Simulation summary

- hexagonal close-packed niobium metal: PBEsol density 8.592 g/cm³, mean distance to the nearest neighbour 2.831 Å, lattice constant a 2.831 Å, lattice constant c 5.174 Å, shortest distance from Nb to another atom 2.831 Å [expt.: Nb (bcc, Im-3m): density = 8.58 g/cm³ (293 K, X-ray diffraction)]
- CoFeMnNi (space group Pmmm): PW91 net moment 1.12 μB per atom [expt.: CoFeMnNi (fcc, Fm-3m): saturation moment per atom = 0.19 μB (as-cast, not at 0 K)]